[r2SCAN] Os3LuB2 (P6/mmm, #191): D_calc = 16.18 g/cm³, ΔE vs. competing phases = 83 meV/atom, cohesive energy E_c = 7.16 eV/atom, DOS at the Fermi level = 0.44 per eV per atom
[r2SCAN solubility by mass action in a pair-diffusion simulation] Si junction formed by a 0.0025 s drive-in at 1250 °C from a 30 nm layer with 1×10²¹ cm⁻³ P into a background doping of 1×10¹⁷ cm⁻³ B: activated dopant concentration at the surface = 33.8 10¹⁹ cm⁻³
[VASP (RPBE)] Pt/Re/Os(0001), 170 °C: centre of gravity of the d band = -2.74 eV, E_exch with layer 2 (minimum) = 1.14 eV, E_ads(CO) = -0.944 eV, stretching frequency ν(M–CO) at the on-top site = 435 cm-1, C–O stretching frequency of atop CO = 2065 cm-1
[HSE06] indium vanadate-III: computed bandgap = 4.70 eV
[r2SCAN] Re3As7 (Im-3m): D_calc = 10.58 g/cm³, ΔE vs. competing phases = 29 meV/atom, cohesive energy E_c = 4.35 eV/atom, DOS at the Fermi level = 0.59 per eV per atom
[optB86b-vdW] TaPbF9 (C2/c, #15): atomic volume = 14.6 Å3/atom
[r2SCAN] Pd4As3Te2 (R3m, #160): D_calc = 8.14 g/cm³, ΔE vs. competing phases = 86 meV/atom, cohesive energy E_c = 3.56 eV/atom, DOS at the Fermi level = 0.46 per eV per atom
[r2SCAN+rVV10] PbPtK2 (Cmcm, #63): D_calc = 6.33 g/cm³, cohesive energy E_c = 2.90 eV/atom, DOS at the Fermi level = 0.59 per eV per atom
[VASP (PBEsol)] nitrogen-doped ZnSe with a dopant concentration of 10^18 cm⁻³, annealed at 600 °C after growth at 600 °C, an anion share of 0 and a hydrogen partial pressure of 10^0 bar: log₁₀ of the hole density in cm⁻³ = 17.76, acceptor ionisation energy = 0.0820 eV, dopant chemical potential relative to saturation = -0.211 eV
[our DFT code (r2SCAN)] sodium-doped SnS with a dopant concentration of 10^19.9 cm⁻³, annealed at 275 °C after growth at 700 °C, an anion share of 1 and a hydrogen partial pressure of 10^−2.5 bar (remark: hydrogen from H2 or its compound with the anion, whichever gives it the lower chemical potential; in holes, at the solubility limit): log10 of the doping limit in cm⁻³ = 20.74
[r2SCAN+rVV10] LaSeBr (R-3m): computed bandgap = 2.91 eV
[PBEsol] Heusler CrRu2Ge: magnetization M = 0.00 μ_B/atom
[G0W0@r2SCAN] magnesium monoiodide (P-3m1, #164), start: r²SCAN: smallest direct energy gap from single-shot GW with r²SCAN orbitals and eigenvalues = 2.55 eV, E_g,dir − E_g (G0W0 on r2SCAN) = 0.43 eV
[r2SCAN+rVV10] K3Au3Sb2 (R-3m): formation energy per atom = -0.51 eV/atom
[our DFT code (PBEsol with a tuned U)] hole carrier in rutile-phase SnO2 with applied lattice strains of +1.3% and −2.2%: energy lowering from the delocalized to the self-trapped state = 0.139 eV, polaron hopping barrier = 0.403 eV, vertical trap depth = 1.52 eV
[RPBE] CoGdGe (Pnma, #62), (010) face: E_ad of N using RPBE = -0.76 eV
[r2SCAN+D4] TeOBr2 (P2_1/m, #11): formation energy per atom = -0.64 eV/atom
[r2SCAN] Sr2InN (Cmcm): formation energy per atom = -0.65 eV/atom
[HSE06] LiVF6 (R-3): computed E_g^dir = 5.14 eV
[VASP (PBEsol with hybrid band edges)] beryllium-doped GaP with a dopant concentration of 10^17.7 cm⁻³, annealed at 500 °C after growth at 700 °C, an anion share of 0.7 and a hydrogen partial pressure of 10^−2 bar: log₁₀ of the hole density in cm⁻³ = 17.63, acceptor ionisation energy = 0.0392 eV, dopant chemical potential relative to saturation = -0.251 eV
[RPBE] La2Sb (I4/mmm, #139), (001) face: non-dissociative NH3 adsorption energy with the RPBE functional = -0.49 eV
[HSE06 defect energies in mass action] 4H polytype of SiC containing 10^18.9 Al dopant atoms/cm³ after growth at 1800 °C in a 10^−1 bar hydrogen ambient with anion share 1 (remark: hydrogen from H2 or its compound with the anion, whichever gives it the lower chemical potential): log₁₀ of the hole density in cm⁻³ = 17.74, common logarithm of the compensating charge per cubic centimetre = 14.14, log₁₀(solubility/cm⁻³) = 19.80, dopant chemical potential relative to saturation = -0.691 eV
[PBEsol] Ni4As3Se2 (R3m, #160): formation energy per atom = -0.33 eV/atom
[r2SCAN+U] ZrNiSr2O6 (R-3, #148): formation energy per atom = -2.72 eV/atom
[r2SCAN] CuNiLa (P-6m2, #187): formation energy per atom = -0.22 eV/atom
[r2SCAN+rVV10] LuAlO3 (P63/mmc): magnetization M = 0.00 μ_B/atom
[r2SCAN+U] NaNi3O6 (Cmcm): formation energy per atom = -1.04 eV/atom
[r2SCAN+rVV10] WC-type tantalum arsenide: formation energy per atom = -0.66 eV/atom
[r2SCAN] silver aluminium sulfide (P3m1, #156): formation energy per atom = -0.84 eV/atom
[r2SCAN] MgZnF4 (Cmmm): formation energy per atom = -3.21 eV/atom
[LDA] Ir2Si (Pnma, #62), compare: mixture: computed Kohn–Sham gap in the local-density approximation (LDA) = 0.00 eV
[our DFT code (PBE)] Σ5(310) boundary in gold decorated with beryllium and yttrium: work of separation per unit area = 1.64 J m-2, ΔE_seg = -0.658 eV per solute, GB expansion δz = 1.48 angstrom